Computed values

Compound; Symmetry; System; Method; Remark; Result
reaction Ni(CH2CHCH2)(Cp)* → Ni(CH2CHCH)(Cp)* + H* on Al/Ni-terminated NiAl(110) precovered with 2.1 CH3CH(CH2)CH3 per nm²; -; slab area 0.94 × 10⁻¹⁴ cm² per cell; optB88-vdW//rev-vdW-DF2; the same calculation in rev-vdW-DF2 missed its lab check on clean surfaces' barriers; "activation barrier from the adsorbed reactant 1.11 eV; energy of the transition state relative to the gas-phase reactant 0.22 eV; energy of the transition state less that on the clean surface, both relative to the gas -0.15 eV"
Zr substitution for Cu at the (112)[1-10] symmetric tilt GB in CuAl2 (θ phase); -; 0.83 nm² per solute atom; RPBE; "not checked against measurements; may depend strongly on the coverage; the fracture surfaces are metastable"; Rice-Wang change in the work of separation per solute atom (negative if embrittling) (solute left where the cleavage finds it) 0.34 eV
Mo; Im-3m; ordered alloy with Cu on 1 of 16 Mo sites, neutral Mo15Cu cell of symmetry Pm-3m; PBEsol; -; mean lattice constant a (of the host's cell) 3.119 Å
bare InP(110); -; "etch step (*F)(*P)(*PF)2InF2 → the surface without it + InF3(g) (InF3 leaving; once the site has reacted with 3 F2), 1.47 nm² cell"; r²SCAN+rVV10; "it's only for a move to another site; the saddle may be that of another motion"; zero-point correction to the activation barrier -0.01 eV
amorphous In2O3; -; O atom (bonded to 4 In at 2.10 to 2.49 Å) (the higher in coupling of 2 such), sample 6, generated by quenching, no defect introduced; HSE06 on r²SCAN geometries; "such values missed their lab check; a learned potential made the glass"; quadrupole coupling C_Q of ¹⁷O 3.61 MHz
a free-standing (211) film of 5 cation layers cut from antipolar orthorhombic (Pbca) Hf0.5Zr0.5O2; -; indexed on a 10.0 × 5.2 × 5.1 Å cell, Hf and Zr in alternate planes, at +3% biaxial strain, bare; LDA on r²SCAN+rVV10 geometries; "not checked against measurements; it may have no barrier to the lower form; only metastable"; "surface energy (mean of both faces, relative to the equally strained crystal) 1.5 J/m²; energy relative to the bulk monoclinic (P21/c) phase without strain 569.5 meV per cation; magnitude of the difference between its faces' vacuum levels 0.08 eV"
zinc monoxide (ZnO); -; Ga–N complex (Ga_Zn–N_O), most stable configuration of each charge state; HSE06; not checked against measurements; "lowest principal value of the elastic dipole (positive if it expands the crystal) (charge +1, Fermi level at the valence band top) -0.8 eV; middle principal value of the elastic dipole (positive if it expands the crystal) (charge +1, Fermi level at the valence band top) 3.5 eV; highest principal value of the elastic dipole (positive if it expands the crystal) (charge +1, Fermi level at the valence band top) 3.5 eV"
reaction Ti(N(CH3)2)3(Cp)* → Ti(CH3NCH2)(N(CH3)2)2(Cp)* + H* on Si-terminated C49-TiSi2(021) (axes a < c < b); -; -; optB88-vdW//rev-vdW-DF2; this method puts whole depositions too far uphill; reaction energy (each species adsorbed separately) -0.25 eV
I2 on Al-terminated D0₂₃-ZrAl3(110); -; -; rev-vdW-DF2; some starts fell apart, so it may be short-lived; "shortest bond from adsorbate I to surface Al 2.77 Å; I-I bond length within the adsorbate 3.09 Å"
a-Si2N2O surface with 1.7 NH2, 3.4 OH and 3.4 NH per nm², after 3.4 HF per nm² have adsorbed; -; periodic surface cell, 1.18 nm² in area; HSE06//r²SCAN+rVV10; "a rebuilt layer, which a real surface needn't reach; one patch of a glass that a learned potential made; the starting surface has a lower form"; shift of the vacuum level from the unmodified surface (against the potential deep in the slab) -0.19 eV
MgO; Fm-3m; S migration by the interstitial mechanism, path: the lowest for long-range travel, charge 0; HSE06; "a rival form or path lies close; not checked against measurements"; "lowest principal value of the saddle's elastic dipole less the ground state's orientation average (positive if it expands the crystal) -9.8 eV; middle principal value of the saddle's elastic dipole less the ground state's orientation average (positive if it expands the crystal) -3.5 eV; highest principal value of the saddle's elastic dipole less the ground state's orientation average (positive if it expands the crystal) 12.5 eV"
film of HfO2 on SiO2-covered Si(001); -; "O atom (bonded to 2 Si at 1.66 to 1.67 Å with an angle of 166°; 5.5 Å from the defect's centre; 2.8 Å into the amorphous SiO2 from the Si/SiO2 interface at the channel's lower face) at an O vacancy (charge 0; 2.6 Å into the amorphous SiO2 from the SiO2/HfO2 interface nearest the channel's lower face) in a stack"; PBEsol ΔSCF on HSE06 geometries; "atoms' shifts narrowly missed their lab check; one small model of the interface"; "core-level O 1s binding-energy shift (relative to the same atom without the defect) -0.03 eV; initial-state part of the O 1s shift (relative to the same atom without the defect) -0.02 eV; final-state (screening) part of the O 1s shift (relative to the same atom without the defect) -0.01 eV"
the gas-phase reaction ReCp(CO)2(NCMe) → ReCp(CO)2 + MeCN; -; NCMe: acetonitrile; a collision-limit estimate on PBE0-D3(BJ); not checked against measurements; "log10 of an upper bound on the high-pressure rate constant in s⁻¹ (200 °C) -2.4; log10 of an upper bound on the high-pressure rate constant in s⁻¹ (300 °C) 1.1"
a-InGaO (In:Ga = 3:1); -; "O atom (bonded to 3 In and 1 Ga; 3.71 Å from the defect) at interstitial H (charge -1; as a hydroxyl; nearest metals In at 2.5 Å, In at 2.5 Å, In at 2.6 Å, In at 2.8 Å and In at 3.2 Å)"; r2SCAN; "not checked against measurements; a learned potential made the glass; metals trap two of the electrons, and in HSE06 such forms are almost never as stable as charge +1; includes a lasting rearrangement of the glass; without the cell's charged background, about 0.2 eV higher per unit of positive charge; with the core hole its sign may differ"; "initial-state O 1s binding-energy shift (relative to its element's mean in the defect-free film) 0.40 eV; initial-state O 1s binding-energy shift (relative to the same atom without the defect) -0.08 eV"
the reaction PtO(cod)* → Pt(cod)* + O* on Pt(111); -; cod: 1,5-cyclooctadiene; harmonic transition-state theory on rev-vdW-DF2; this method missed its lab check on barriers; "log10 of the forward rate constant in s⁻¹ (200 °C) 11.5; log10 of the forward rate constant in s⁻¹ (300 °C) 11.7; log10 of the forward rate constant in s⁻¹ (400 °C) 11.9; log10 of the backward rate constant in s⁻¹ (300 °C, per site at unit coverages) 6.9"
aqueous HO2⁻ etch step that breaks the Ti-O bond of the TiO2 model cluster Ti(OH)3-OTi(OH)3 but not the etchant's O-O bond; -; explicit solvation by 3 further H2O, 1 mol dm⁻³ etchant, mechanism in which the metal first coordinates the new ligand; r²SCAN-D4/SMD//B3LYP-D4; "this method missed its lab check; includes the metal's uptake of water; the metal may hold too few waters; forms with a further bridge, which can be much lower, were left out"; Gibbs energy of the fourth transition state relative to the separated reactants (Ti-O breaks, 25 °C) -45.7 kJ/mol
amorphous Ga2O3; -; O atom (bonded to 3 Ga at 1.83 to 2.01 Å) (the higher in coupling of 2 such), sample 8, generated by quenching, no defect introduced; r2SCAN; "such values missed their lab check; a learned potential made the glass"; "quadrupole coupling C_Q of ¹⁷O 5.05 MHz; field-gradient asymmetry η 0.41"
zinc-blende ZnS; F-43m, #216; vacancy–H complex (V_S–H_i), orthorhombic C_2v center, charge q = -1; HSE06 at r²SCAN's lattice; the cell may be too small; mean distance from H to 2 Zn neighbours (for the defect's H, 64-site cell, one k-point) 1.706 Å
bcc W(110) / 4 atomic planes of W2N (fcc metal with ordered N in half of its octahedral holes)(001) / bcc W(110) junction; -; stack listed bottom to top, 8:3:8 surface unit cells, maximum strain 3%, twist between close-packed rows of successive crystals 8° then 8°; RPBE; "the same calculation in r2SCAN missed its lab check; an idealized interface; a layer is distorted or partly rebuilt; a lower structure may exist"; work of adhesion (between the lower W and the W2N) 4.42 J/m²
zinc-blende SiGe; F-43m; Hg on Si's site, an ordered alloy, charge -1, spin 1/2, about Cs symmetry, nucleus: Ge with 3 Si at 2.36 to 2.39 Å and 1 Hg at 2.51 Å, 4.1 Å from the atom with the most spin, mean of 2 alike; DD-PBE0 on HSE06 geometries; sensitive to the k-mesh; net spin on the atom (in its Voronoi cell) 0.036 electrons
dipalladium silicide (Pd2Si); P-62m, #189; Mg substituting for Si (Mg_Si), lowest-energy inequivalent site, rich limits bounded by the elemental phases or spontaneous vacancy formation, competing compounds not considered; r2SCAN; not checked against measurements; "solution energy (Pd-rich, Mg from bulk Mg) -1.88 eV; solution energy (Si-rich, Mg from bulk Mg) 0.19 eV"
shorted capacitor of wurtzite Al0.67Sc0.33N (0001) on Mo(110) and under Ru(0001); -; 8 cation planes thick, ordered alloy with zigzag chains of the rarer cation, bcc Mo and hcp Ru strained to fit the film, abrupt single-domain model, at the bottom electrode; r²SCAN+rVV10; "this method missed its lab check; includes any change in the interface's bonding"; "change in the electron barrier on polarization switching (pointing away from the electrode minus toward it) -0.29 eV; effective screening length -0.012 Å"
the reaction cyclo[CH2CH2CH2CH2CH2CH2CH2CH2]* → cyclo[CH2CH2CH2CH2CH2CH2CH2CH]* + H* on Rh(100); -; -; harmonic transition-state theory on r²SCAN+rVV10//rev-vdW-DF2; the same calculation in rev-vdW-DF2 missed its lab check on barriers; "log10 of the forward rate constant in s⁻¹ (200 °C) 9.7; log10 of the forward rate constant in s⁻¹ (300 °C) 10.3; log10 of the forward rate constant in s⁻¹ (400 °C) 10.7; log10 of the backward rate constant in s⁻¹ (300 °C, per site at unit coverages) 8.2; log10 of the reaction probability per collision from the gas (300 °C) 0.0"
magnesium aluminium oxide spinel; -; Sn substituting for Mg (Sn_Mg); r²SCAN with HSE06 band edges; -; "zero phonon line (hole capture at charge +1) 4.05 eV; relaxation energy (hole capture at charge +1) 1.26 eV; mean phonon energy (hole capture at charge +1) 86 meV; lower bound on the Huang Rhys factor (hole capture at charge +1) 14.6; classical barrier to nonradiative capture (hole capture at charge +1) 1.55 eV; emission width at 300 K (hole capture at charge +1) 0.81 eV"
TaSi2(10-12) surface reaction TaF5* → TaF4* + F* (Si-terminated slab, 15.7 at./nm² of preadsorbed Si); -; slab area 1.53 × 10⁻¹⁴ cm² per cell; r²SCAN+rVV10//rev-vdW-DF2; "the same calculation in rev-vdW-DF2 missed its lab check on clean surfaces' barriers; the surface itself rearranges; the layer rearranges into a lower form than its reference; an adsorbed state may be short-lived; the layer has a lower arrangement that the search missed; the layer is metastable"; activation barrier from the adsorbed reactant 0.12 eV
gallium mononitride (GaN); -; In–Li complex (In_Ga–Li_Ga), charge state -2; r2SCAN; -; "Bader charge of N (one atom 1.3 Å from the defect's centre) -1.62 e; Bader charge of N (one atom 2.3 Å from the defect's centre) -1.60 e; Bader charge of N (one atom 2.5 Å from the defect's centre) -1.65 e; Bader charge of N (one atom 2.6 Å from the defect's centre) -1.65 e; Bader charge of Ga (mean over 4 atoms 2.8 Å from the defect's centre) 1.60 e; Bader charge of N (mean over 2 atoms 3.3 Å from the defect's centre) -1.61 e"
O vacancy in the interfacial region of orthorhombic Hf0.5Zr0.5O2(100) on amorphous Al2O3; -; within a-Al2O3, 5.1 Å beyond interface 2, first shell of 3 Al; HSE06; "one site in one model; a lower structure may be missing; this method missed its lab check"; "transition level above valence band of orthorhombic Hf0.5Zr0.5O2 (+2/0) 3.31 eV; transition level below conduction band of orthorhombic Hf0.5Zr0.5O2 (+2/0) 2.26 eV; transition level above valence band of amorphous Al2O3 (+2/0) 3.02 eV; transition level below conduction band of amorphous Al2O3 (+2/0) 2.42 eV"
elemental ruthenium (Ru); P6_3/mmc, #194; Cu_Ru-H_i pair, supercell, N_sites = 96; PBEsol on rescaled r²SCAN geometries; "not checked against measurements; only an order of magnitude, with no vibrational entropy"; "log10 of the equilibrium pairing constant (the pairs' concentration over the product of the lone atoms', all per host atom, in dilute solution at 100 °C) 1.8; log10 of the equilibrium pairing constant (the pairs' concentration over the product of the lone atoms', all per host atom, in dilute solution at 400 °C) 1.5"
fluorinated monoclinic HfO2(001), with 7.6 bridging F per nm²; -; "surface Hf atom (bonded to 4 O and 2 F, and to N of the adsorbate; 1.1 Å below the adsorbate-free surface's top heavy atom) beside intact adsorbed NF3, coverage 0.95 per nm²"; r²SCAN+rVV10; "one of several forms of this termination; the surface is metastable, as it has a lower form; at best metastable, as a reacted form is lower"; "shortest bond length Hf-O 1.93 Å; longest bond length Hf-O 2.19 Å; shortest bond length Hf-F 2.09 Å; longest bond length Hf-F 2.14 Å; bond length Hf-N (to the adsorbate) 2.63 Å"
the second transition state in the aqueous oxidation of the Si-Ge bond of SiH(OH)2-GeH3 (a cluster model of SiGe) by H2O2 with NH3; -; "3 further explicit waters, etchant at 1 mol/L, its parts already together, multistep oxidation; at this point: Ge-O forms, Si-Ge breaks, O-O breaks and 2 H transfers"; ωB97M-V/SMD//B3LYP-D4; -; "Si-Ge Wiberg bond order (bond to the leaving group) 0.65; intrinsic atomic orbital charge on the central Si 1.37 e; intrinsic atomic orbital charge on the leaving Ge 0.10 e"
anatase (titanium(IV) oxide); -; N–N complex (N_O–N_O), charge +1, spin 1/2, about Cs symmetry, nucleus: Ti with 4 O at 1.84 to 1.93 Å and 2 N at 1.90 to 2.23 Å, 2.23 Å from the atom with the most spin; DD-PBE0 on HSE06 geometries; this charge is never the stable one; net spin on the atom (in its Voronoi cell) 0.010 electrons
amorphous In-Ga-Zn oxide (In:Ga:Zn = 1:1:4); -; "O atom (bonded to 4 Zn; 3.18 Å from the defect) at an O vacancy holding one H (charge +1; as H on metal; the missing O was bonded to 1 Ga and 2 Zn; nearest metals Ga at 1.8 Å, Zn at 2.1 Å, Zn at 2.8 Å, Zn at 3.2 Å and Zn at 3.3 Å)"; HSE06 on r²SCAN geometries; "such values missed their lab check; a learned potential made the glass"; quadrupole coupling C_Q of ¹⁷O 1.88 MHz